DFT results

- Ge dangling bond (backed by two Si and one Ge) with added OH near the interface of SiO2 on relaxed Si0.5Ge0.5(001), Si₀.₅Ge₀.₅ side of interface 2, d = 0.5 Å: hybrid DFT (HSE06) (remark: one site in one model; shallow levels aren't counted; a lower structure may be missing) stable charge state across the Si₀.₅Ge₀.₅ band gap 0.00 e
- bare Al(111), O atom (bonded to Ru, and to Al of the surface; one of 3 alike) of intact adsorbed RuO4, coverage 0.91 per nm²: r2SCAN on r2SCAN+rVV10 geometries (remark: at best metastable, as a reacted form is lower) Q_Bader of O (ground state) -1.20 e, net Bader charge of the core-ionized oxygen atom, core-hole charge included -0.80 e, ΔN_Bader of the adsorbate (core-hole state minus ground state, overestimates charge transfer) 0.72, initial-state O 1s CLS range over like atoms (max − min) 0.12 eV
- carbon (space group Fd3̄m, cubic), (N_{C}–Mg_{C}) defect complex, charge state -1, C_3v symmetry: HSE06 at r2SCAN's lattice average distance between the defect N atom and 3 neighboring C atoms 1.479 Å
- Si(100)-(2×1), with one H on each dimer atom, reaction Si-H* + Ge(NMe2)4 → Si-Ge(NMe2)3* + HNMe2 (ligand exchange on a hydrogen-ended surface), 1.18 nm² cell: HSE06-D3(BJ)//r2SCAN+rVV10 (remark: not checked against measurements) energy of adsorption of the unreacted species (exothermic taken as negative) -0.76 eV, energy of the separated products relative to the separated reactants -0.95 eV, energy change on going from infinitely separated reactants to surface-bound products, before any desorb -1.31 eV, volatile by-product desorption energy 0.36 eV